Calculated properties

Task: estimate the DFT-r2SCAN result for hexagonal Na2YF6 [P-62m].
Answer: 450 nm reflectance 1 %, 550 nm reflectance 0.0 %, 633 nm reflectance 1 % and 650 nm reflectance 1 %